First-principles data

r²SCAN gives a (3 1 -1) slab of monoclinic ZrSi2O6 in C2/c a surface energy of 1.28 J/m².
r²SCAN+rVV10 predicts that orthorhombic In2Cs3Sb2 in Immm has a net magnetic moment of 0.00 μB per atom.
r²SCAN gives monoclinic PaCs2F7 in C2/c a net magnetic moment of 0.00 μB per atom.
r²SCAN gives a (1 0 0) slab of G-phase Co16Nb6Si7 a surface energy of 2.77 J/m².
r²SCAN gives CaCdGe in P-62m (remark: only rough, in a semimetal) a ratio of the second-greatest to the greatest of the three principal plasma energies of 0.73.
r²SCAN+rVV10 gives rhombohedral ZnIrBa2 in R3m a bulk modulus of 22 GPa.
HSE gives YAP (yttrium orthoaluminate) a calculated least direct gap of 7.35 eV.
r²SCAN+rVV10 gives tetragonal calcium lanthanum sulfide in I-42d a net magnetic moment of 0.00 μB per atom.
r²SCAN gives orthorhombic CrNi2Se4 in Imma a volume of 18.7 Å³ per atom.
r²SCAN predicts that LaBiSe in P4/nmm has a density of 7.92 g/cm³, an energy above competing phases of 6 meV/atom, a cohesive energy of 4.56 eV/atom and a states at Fermi level of 0.05 per eV per atom.
G0W0 from r²SCAN gives rhombohedral Ir3Y in R-3m a lifetime of electrons at 2 eV by G0W0 of 7.1 fs, an inelastic mean free path of electrons at 2 eV by G0W0 of 1.7 nm, an inelastic mean free path of electrons at 5 eV by G0W0 of 0.7 nm, a lifetime of holes at 2 eV by G0W0 of 3.3 fs and an inelastic mean free path of holes at 2 eV by G0W0 of 1.1 nm.
r²SCAN+rVV10 predicts that monoclinic zinc diarsenide has a largest acousto-optic figure of merit for longitudinal sound of 40.60 10⁻¹⁵ s³/kg, a largest Brillouin figure n⁷p²/ρv of 222 10⁻⁹ m² s/kg, a change of the mean refractive index with pressure of -9.22 10⁻³ per GPa and a largest stress-optic coefficient of 28.3 per TPa.
r²SCAN gives the (210) surface of Ti6CN2 in P42/mnm a surface energy of 2.49 J/m².
an independent-particle absorption spectrum (r²SCAN, shifted to G0W0's gap) gives tetragonal SnGa4Sb2Se in I-42m a calculated height of the onset of absorption above the band gap of 0.18 eV, a birefringence at 589 nm of 0.061 and a refractive index at 589 nm of 4.14.
DD-r²SCANH with spin-orbit coupling predicts that orthorhombic ZnSr2S3 in Pnma has a calculated band gap of 4.04 eV.
r²SCAN+U, with HSE06's ε∞ gives orthorhombic Ti2AlO5 in Cmc21 a static dielectric constant of 16.0.